Calculated properties

| compound | system | method | remark | result |
|---|---|---|---|---|
| O vacancy in the vicinity of the a-InGa₃Zn₂O₈/a-Al₂O₃ interface | 2.3 Å into the amorphous InGa3Zn2O8 from interface 2, total charge 0, reaction: the O vacancy + H2 → 2 H on its cations | r2SCAN + harmonic transition-state theory | one path at one site in one model; only one step of a longer route, starting from an intermediate; only H's modes are counted; no tunnelling; not checked against measurements | KIE (kH/kD) of the forward reaction at 125 °C 2.1; KIE (kH/kD) of the forward reaction at 400 °C 1.8; reverse-rate isotope ratio, H over D, at T = 125 °C 1.2; reverse-rate isotope ratio, H over D, at T = 400 °C 1.2 |
| near-interface C dangling bond backed by three Si, SiO₂ on the polar faces of 4H-SiC, model 3 | 0.7 Å into the 4H-SiC from interface 2, the C face, (000-1), of 4H-SiC against SiO2, total charge 0, reaction: C-H → bare C + H in a nearby bond | r2SCAN + harmonic transition-state theory | one path at one site in one model; the bonds that change differ from those named; only H's modes are counted; no tunnelling; the same calculation in HSE06 missed its lab check | KIE (kH/kD) of the forward reaction at 125 °C 3.4; KIE (kH/kD) of the forward reaction at 400 °C 2.2; reverse-rate isotope ratio, H over D, at T = 125 °C 3.2; reverse-rate isotope ratio, H over D, at T = 400 °C 2.1 |
| a Si dangling bond (backed by two Si and one O) near the interface of SiO2 on Si(001) (model 3) | 0.7 Å into the Si from interface 2, total charge 0, reaction: Si-H + HF → Si-F + H2 | r2SCAN + harmonic transition-state theory | one path at one site in one model; an end point may not be fully relaxed; only H's modes are counted; no tunnelling; not checked against measurements | KIE (kH/kD) of the forward reaction at 125 °C 3.1; KIE (kH/kD) of the forward reaction at 400 °C 2.2 |
| Si dangling bond back-bonded to two Si and one O near the HfO₂/Si(001) interface | 0.4 Å into the Si from interface 1, the upper (001) face of Si against HfO2, total charge 0, reaction: Si-H + H′2 → Si-H′ + HH′ | r2SCAN + harmonic transition-state theory | one path at one site in one model; only H's modes are counted; no tunnelling; the same calculation in HSE06 missed its lab check | KIE (kH/kD) of the forward reaction at 125 °C 2.3; KIE (kH/kD) of the forward reaction at 400 °C 2.1 |
| regular Zn–O bond near the a-Al₂O₃/ZnO(112̄0) interface | 0.1 Å into the ZnO from interface 1, total charge 0, reaction: Zn-O + H2 → Zn-H + H-O | r2SCAN + harmonic transition-state theory | one path at one site in one model; the reactants have a lower arrangement; only H's modes are counted, with one too many at the saddle; no tunnelling; not checked against measurements | KIE (kH/kD) of the forward reaction at 125 °C 0.9; KIE (kH/kD) of the forward reaction at 400 °C 1.0 |
| •Si≡O3 defect near the interface of SiO₂ on Si-strained Si₀.₇₅Ge₀.₂₅(001) | 3.6 Å into the amorphous SiO2 from interface 2, total charge 0, reaction: Si-H + NH3 → Si-NH2 + H2 | r2SCAN + harmonic transition-state theory | one path at one site in one model; the reactants have a lower arrangement; only H's modes are counted; no tunnelling; not checked against measurements | KIE (kH/kD) of the forward reaction at 125 °C 4.9; KIE (kH/kD) of the forward reaction at 400 °C 2.7 |
| Ge dangling bond back-bonded to two Ge and one O near the Al₂O₃/Ge(001) interface | 0.9 Å into the Ge from interface 1, the upper (001) face of Ge against Al2O3, total charge 0, reaction: Ge• + HF → Ge-F + H | r2SCAN + harmonic transition-state theory | one path at one site in one model; the released atom ends up bonded, not free; only H's modes are counted; no tunnelling; not checked against measurements | KIE (kH/kD) of the forward reaction at 125 °C 4.2; KIE (kH/kD) of the forward reaction at 400 °C 2.4 |
| V_O centre in the near-interface region of Al₂O₃ on cation-terminated In₀.₅Ga₀.₅As(001) | 2.0 Å into the amorphous Al2O3 from interface 1, the upper cation-terminated (001) face of In0.5Ga0.5As against Al2O3, total charge 0, reaction: the O vacancy + H2 → 2 H on its cations | r2SCAN + harmonic transition-state theory | one path at one site in one model; only H's modes are counted; no tunnelling; not checked against measurements | KIE (kH/kD) of the forward reaction at 125 °C 1.9; KIE (kH/kD) of the forward reaction at 400 °C 1.9; reverse-rate isotope ratio, H over D, at T = 125 °C 1.6; reverse-rate isotope ratio, H over D, at T = 400 °C 1.5 |
| silicon dangling-bond defect with one germanium, one oxygen and one silicon neighbor close to the interface of SiO₂ on Si₀.₅Ge₀.₅(001) strained to the silicon lattice constant | 0.7 Å into the Si0.5Ge0.5 from interface 2, total charge 0, reaction: Si-H + H′2 → Si-H′ + HH′ | r2SCAN + harmonic transition-state theory | one path at one site in one model; the reactants have a lower arrangement; only H's modes are counted; no tunnelling; the same calculation in HSE06 missed its lab check | KIE (kH/kD) of the forward reaction at 125 °C 2.9; KIE (kH/kD) of the forward reaction at 400 °C 2.4 |